Simulation summary

transition-state theory on rev-vdW-DF2//r2SCAN+rVV10 (no better than guessing on published processes) run on wurtzite CoO(0001) with 5.7 bridging OH per nm² (a model of cobalt's native oxide) versus amorphous SiO2 with 4.1 OH per nm², initial uptake of HfCl4 after the inhibitor butanethiol (100 Pa; a full layer wherever it stays), precursor gas at 10 Pa (remark: this method missed its lab check on sticking probabilities; first steps on ideal surfaces, not a film's selectivity; one patch of a glass that a learned potential made; the slab has a lower form; this approach missed its lab check on selectivity; this method nearly closes the oxide's gap; uptake on oxidised Co may be too low) finished: log₁₀ of the uptake-rate ratio of oxidized Co to SiO2 at 150 °C = -41.4, log₁₀ of the uptake-rate ratio of oxidized Co to SiO2 at 250 °C = -34.0, log₁₀ of the uptake-rate ratio of oxidized Co to SiO2 at 350 °C = -28.7